Computed values

According to PBEsol, HfO2 (orthorhombic, Pca21, polar) with 3.12% of the anions replaced by Se (stress-free, Hf32O62Se2 cell, single domain, axis 1 the long one and 3 along the polarization as counted from fluorite) (remark: not checked against measurements) has a piezoelectric constant d33 of -2.8 pm/V, a piezoelectric constant d31 of -0.4 pm/V, a piezoelectric constant d32 of -4.2 pm/V, a piezoelectric constant d15 of -2.4 pm/V, a piezoelectric constant d24 of 11.3 pm/V and a piezoelectric constant d33,f of a clamped film (along c) of -4.49 pm/V. At the r2SCAN+rVV10 level, polar Pca2₁ ZrO2 with cation-site fractions of 3.12% Ge and 3.12% Ce (stress-free, one quasi-random Zr30GeCeO64 cell, single domain, axis 1 the long one and 3 along the polarization as counted from fluorite) (remark: not checked against measurements) shows a piezoelectric constant d33 of -2.8 pm/V, a piezoelectric constant d31 of -3.3 pm/V, a piezoelectric constant d32 of -3.2 pm/V, a piezoelectric constant d15 of -3.2 pm/V, a piezoelectric constant d24 of 10.0 pm/V and a piezoelectric constant d33,f of a clamped film (along c) of -4.79 pm/V.